Calculated properties

Calculations on an As dangling bond (backed by one Al, one Ga and one In) near the interface of Al2O3 on As-terminated In0.5Ga0.5As(001) (1.1 Å into the In0.5Ga0.5As from interface 1, the upper As-terminated (001) face of In0.5Ga0.5As against Al2O3, total charge +1, reaction: As-H → bare As + H in a nearby bond) with DFT-HSE06 (remark: one path at one site in one model; the bonds that change differ from those named; may include a change elsewhere in the stack; not checked against measurements) yield an energy of the transition state relative to the neutral passivated site alone and a hole at the valence edge of In0.5Ga0.5As of 1.35 eV and an energy of the final state relative to the neutral passivated site alone and a hole at the valence edge of In0.5Ga0.5As of 0.66 eV.